Computed values

HSE06 hybrid DFT run on 4H-SiC in P6_3mc, No. 186, point defect K_C, on the 2b site with 4 Si neighbours at a mean 1.88 Å finished: nearest-neighbour K–Si distance, charge state +2 = 2.62 Å, off-center displacement of K (charge state +2) = 0.06 Å, nearest-neighbour K–Si distance, charge state +1 = 2.65 Å, off-center displacement of K (charge state +1) = 0.02 Å, nearest-neighbour K–Si distance, charge state 0 = 2.42 Å, off-center displacement of K (charge state 0) = 0.90 Å